Computed values

## AB-type thermal ALD of Ru on the Ru(0001) surface with A = RuF5 and B = AlH3(N(CH3)3), doses: 10 Pa for 2 s then 100 Pa for 10 s, with 5 s purges
a mean-field microkinetic model on optB88-vdW//rev-vdW-DF2 (worse than guessing on published processes) results
remark: this model missed its lab check; some by-products' volatility is assumed; no growth of Ru, with solid C favoured; that may be false, as this functional puts deposition too far uphill; the co-reactant alone keeps depositing its own metal; a gap in growth may be false, as a full layer can jam in the model
net growth per cycle (GPC) of Ru at 100 °C: 0.00 atoms/nm²
net growth per cycle (GPC) of Ru at 300 °C: 0.00 atoms/nm²

## amorphous InGaZnO4 of low density (4.75 g/cm³), O atom (bonded to 2 In and 1 Ga; 3.97 Å from the defect) at interstitial H (charge -1; as a hydroxyl; nearest metals Zn at 2.5 Å, In at 2.9 Å, Ga at 3.3 Å, Ga at 3.4 Å and Zn at 3.6 Å)
HSE06 on r2SCAN geometries results
remark: such values missed their lab check; a learned potential made the glass; it may ionize in a larger cell; metals trap two of the electrons, and in HSE06 such forms are almost never as stable as charge +1
¹⁷O QCC (C_Q): 4.93 MHz

## the gas-phase dissociation PtMe3(OH) → PtMe2(OH) + CH3
ωB97M-V//ωB97X-D3(BJ) results
remark: not checked against measurements
bond dissociation energy at 0 K: 2.07 eV

## reaction of gaseous NbI5 with 13/2 SiH3Cl(g) to give solid NbSi2, 5/4 SiI4(g), 13/4 SiH2Cl2(g) and 13/2 H2(g)
ωB97M(2) with measured sublimation enthalpies and rev-vdW-DF2's formation energy of the solid results
remark: the same calculation in ωB97M-V missed its lab check
reaction enthalpy at 298 K: -2.88 eV

## β-trisilicon tetranitride, Ti at an interstitial site (Ti_i), charge +2, spin 1, about S6 symmetry, nucleus: Si with 4 N at 1.72 to 1.78 Å, 3.47 Å from the atom with the most spin, mean of 6 alike
DD-PBE0 on HSE06 geometries results
remark: the isotropic part lacks core polarization
isotropic ²⁹Si hyperfine parameter A_iso: -4.70 MHz
²⁹Si anisotropic hyperfine parameter b (with A∥ = a + 2b): -0.47 MHz

## Si(CH3)3(N(C(CH3)(NCH3))(CH3))/Co(0001)
detailed balance with unit sticking on r2SCAN+rVV10//rev-vdW-DF2 results
remark: the same calculation in rev-vdW-DF2 missed its lab check on binding energies
log₁₀ of the desorption rate coefficient in s⁻¹ at 200 °C: 3.8
log₁₀ of the desorption rate coefficient in s⁻¹ at 300 °C: 6.8
log₁₀ of the desorption rate coefficient in s⁻¹ at 400 °C: 8.9

## Pt(111), with a quarter layer of O in fcc hollows (2×2), band of the symmetric Pt-O stretch of O bonded to three Pt (4 modes per cell), supercell cross-section 1.1 nm²
rev-vdW-DF2 results
average length of the bonds undergoing the stretching vibration: 2.036 Å

## electron-induced dipolar dissociation of gaseous C(OH)2 into C(OH)⁺ and OH⁻
r2SCAN-D4//ωB97X-D3(BJ) results
remark: not checked against measurements
thermochemical onset at 0 K: 11.15 eV